DFT results

[r²SCAN] molybdenum (space group Im-3m, no. 229), Ta_Mo-N_i pair, 1.96 Å pair in a 108-site cell, 4 host atoms common to both first shells, N–Mo coordination number 5 (remark: not checked against measurements): binding energy (positive if they attract) = -0.080 eV
[RPBE on rescaled r2SCAN geometries] copper (space group Fm-3m, no. 225), Co_Cu-B_i pair, periodic simulation cell of 108 sites (remark: not checked against measurements; the lone B has another site of nearly the same energy; the functionals find different magnetic states): binding energy (of the most stable configuration found, positive if they attract) = 0.682 eV
[RPBE-D3(0) on r2SCAN+rVV10 geometries] one Cl atom on freestanding graphene bearing a divacancy whose 4 pore-rim carbon atoms have been exchanged for O (remark: barely checked against measurements): binding energy (at its deepest site, against the free atom, positive if bound) = 1.65 eV, energy relative to ½ Cl2 (at its deepest site) = -0.35 eV, energy relative to an adatom on the pristine sheet (at its deepest site) = -0.66 eV
[rev-vdW-DF2 on r2SCAN+rVV10 geometries] one bismuth atom on free-standing monolayer 1H-MoSe2 with oxygen in place of one selenium of the upper face (remark: the same calculation in r2SCAN+rVV10 missed its lab check): binding energy (at its deepest site, against the free atom, positive if bound) = 0.56 eV, energy relative to the free atom (at the transition state for passing through) = 4.42 eV, energy relative to an adatom on the pristine sheet (at its deepest site) = -0.17 eV, energy relative to an adatom on the pristine sheet (at the transition state for passing through) = 4.81 eV
[PBEsol on rescaled r2SCAN geometries] ruthenium (space group P63/mmc, no. 194), Ti_Ru–S_Ru defect pair, periodic simulation cell of 96 sites (remark: the same calculation in r2SCAN missed its lab check on indium's pairs in Cu and Ag): binding energy (of the most stable configuration found, positive if they attract) = 0.328 eV
[RPBE on rescaled r2SCAN geometries] rhodium (space group Fm-3m, no. 225), interstitial carbon paired with off-centre substitutional fluorine on the rhodium site, 108-site supercell, C–F distance 2.52 Å, no shared host neighbors, C coordinated by 5 Rh and F by 4 Rh (remark: not checked against measurements; may include binding to the vacancy beside F): binding energy (positive if they attract) = 0.357 eV
[r²SCAN] Ir (space group Fm-3m, no. 225), Cl-O pair (both atoms off-center substitutionals on Ir sites), 108-site cell, pair separation 4.36 Å (lattice sites 4.72 Å apart), no host neighbours in common, CN(Cl–Ir) = 3, CN(O–Ir) = 3 (remark: this method missed its lab check on indium's pairs in Cu and Ag; may include binding to the vacancies beside the guests; the interaction reaches far, so further shells and periodic images may matter): binding energy (positive if they attract) = 0.150 eV
[r2SCAN+rVV10] single Sc atom on freestanding 1H-MoSe2 monolayer with an Se divacancy formed by removing the top and bottom Se atoms of one column (remark: this method missed its lab check): binding energy (at its deepest site, against the free atom, positive if bound) = 4.68 eV, energy relative to the free atom (at the transition state for passing through) = -2.51 eV, energy relative to bulk Sc (at its deepest site) = -0.48 eV, energy relative to bulk Sc (at the transition state for passing through) = 1.68 eV, energy relative to an adatom on the pristine sheet (at its deepest site) = -2.67 eV, energy relative to an adatom on the pristine sheet (at the transition state for passing through) = -0.51 eV
[r2SCAN+rVV10] single Zr atom on freestanding 1H-MoTe2 monolayer with one Te vacancy in the top Te layer (remark: this method missed its lab check): binding energy (at its deepest site, against the free atom, positive if bound) = 6.86 eV, energy relative to the free atom (at the transition state for passing through) = -2.61 eV, energy relative to bulk Zr (at its deepest site) = -0.91 eV, energy relative to bulk Zr (at the transition state for passing through) = 3.35 eV, energy relative to an adatom on the pristine sheet (at its deepest site) = -4.62 eV, energy relative to an adatom on the pristine sheet (at the transition state for passing through) = -0.36 eV
[RPBE on r2SCAN+rVV10 geometries] one Cs adatom on free-standing monolayer 1T-PtSe2 with one Pt vacancy (remark: the same calculation in r2SCAN+rVV10 missed its lab check; a much deeper state that heals the lattice may be missing): binding energy (at its deepest site, against the free atom, positive if bound) = 2.29 eV, energy relative to an adatom on the pristine sheet (at its deepest site) = -0.75 eV
[rev-vdW-DF2 on r2SCAN+rVV10 geometries] one Re atom on a free-standing 1H-WSe2 sheet with a WSe3 vacancy complex cut from the top side, three Se neighbours of the missing W being absent (remark: the same calculation in r2SCAN+rVV10 missed its lab check): binding energy (at its deepest site, against the free atom, positive if bound) = 8.10 eV, energy relative to an adatom on the pristine sheet (at its deepest site) = -7.15 eV
[HSE06-D3(BJ) on r2SCAN+rVV10 geometries] single Br atom on a pristine freestanding 1H-MoS2 monolayer (remark: barely checked against measurements): binding energy (at its deepest site, against the free atom, positive if bound) = 0.74 eV, energy relative to ½ Br2 (at its deepest site) = 0.41 eV
[r²SCAN] nickel monosilicide (space group Pnma, no. 62), Ge_Si–C_Ni pair with C off-center, MnP-type structure, 96-site supercell (remark: not checked against measurements; may include binding to the vacancy beside C): binding energy (of the most stable configuration found, positive if they attract) = 0.142 eV
[RPBE on rescaled r2SCAN geometries] niobium (space group Im-3m, no. 229), interstitial H paired with interstitial N, 108-site supercell, H–N distance 2.17 Å, 3 shared host neighbors, H coordinated by 4 Nb and N by 6 Nb (remark: not checked against measurements; the interaction reaches far, so further shells and periodic images may matter): binding energy (positive if they attract) = -0.420 eV
[HSE06+rVV10 on r2SCAN+rVV10 geometries] one niobium atom on an unsupported 1T-HfSe2 monolayer with two selenium vacancies, one on each side, at the closest possible distance (remark: the same calculation in r2SCAN+rVV10 missed its lab check; the empty opening is metastable): binding energy (at its deepest site, against the free atom, positive if bound) = 5.19 eV, energy relative to the free atom (at the transition state for passing through) = -3.75 eV, energy relative to an adatom on the pristine sheet (at its deepest site) = -1.05 eV, energy relative to an adatom on the pristine sheet (at the transition state for passing through) = 0.39 eV
[HSE06+rVV10 on r2SCAN+rVV10 geometries] Cd adatom on free-standing 1H-WSe2 monolayer with a WSe_6 vacancy, one W removed with all six nearest Se (remark: the same calculation in r2SCAN+rVV10 missed its lab check; the empty opening is metastable): binding energy (at its deepest site, against the free atom, positive if bound) = 3.82 eV, energy relative to an adatom on the pristine sheet (at its deepest site) = -3.58 eV
[PBEsol on rescaled r2SCAN geometries] ruthenium aluminide (space group Pm-3m, no. 221), Mn_Al-O_i pair, CsCl prototype, 108-site cell, d = 4.50 Å, non-overlapping host neighbour shells, O neighbours: 2 Al + 3 Ru (remark: not checked against measurements; the lone Mn would take another site where the host is poor in Ru): binding energy (positive if they attract) = 0.035 eV
[HSE06+rVV10 on r2SCAN+rVV10 geometries] one Pb atom on free-standing monolayer 1T-PtSe2 with two Se vacancies, one in each face and as close as they can be (remark: the same calculation in r2SCAN+rVV10 missed its lab check; may not be converged): binding energy (at its deepest site, against the free atom, positive if bound) = 4.32 eV, energy relative to the free atom (at the transition state for passing through) = -3.03 eV, energy relative to an adatom on the pristine sheet (at its deepest site) = -2.77 eV, energy relative to an adatom on the pristine sheet (at the transition state for passing through) = -1.48 eV